Calculated properties

InSb:C (F-43m, N_C = 9.0×10²⁰ cm⁻³, 6.25% of Sb sites), periodic neutral dopants, pristine r2SCAN+rVV10 cell by r²SCAN (remark: not checked against measurements) -> change from spin-orbit coupling in the Fermi level's depth in the band (undoped host with as many holes in rigid bands) 0.196 eV
substitutionally Zr-doped MgZnO₂ (Pmc21), Zr_Mg on 3.12% of the Mg sites, 6.6×10²⁰ cm⁻³, ordered alloy, neutral dopants in a periodic supercell, undoped r2SCAN lattice parameters by r²SCAN (remark: not checked against measurements) -> change from spin-orbit coupling in the Fermi level's depth in the band (undoped host with as many electrons in rigid bands) 0.000 eV